Computed values

With DD-RSH-CAM, we obtain for an oxygen-site vacancy in SrAs<sub>2</sub>O<sub>6</sub> (P-31m, no. 162) a double acceptor level (2−/−) above E<sub>v</sub> of 6.21 eV and a double acceptor level (2−/−) below E<sub>c</sub> of 1.39 eV.

Calculations on tellurium on the bismuth site in rhombohedral bismuth(III) telluride with hybrid DFT (HSE06) yield a transition level (−/+) above E<sub>v</sub> of 0.54 eV and a transition level (−/+) below E<sub>c</sub> of 0.32 eV.

With r²SCAN with HSE06 band edges, we obtain for a hydrogen self-interstitial in RbOH·H<sub>2</sub>O (Cmc2<sub>1</sub>, no. 36) a transition level (−/+) above E<sub>v</sub> of 4.09 eV and a transition level (−/+) below E<sub>c</sub> of 2.05 eV.

With hybrid DFT (HSE06), we obtain for Ni on Zn's site in brannerite-type ZnV2O6 (C2/m) a donor level (0/+) above E<sub>v</sub> of 0.52 eV, a donor level (0/+) below E<sub>c</sub> of 3.29 eV, an acceptor level (−/0) above E<sub>v</sub> of 3.51 eV and an acceptor level (−/0) below E<sub>c</sub> of 0.30 eV.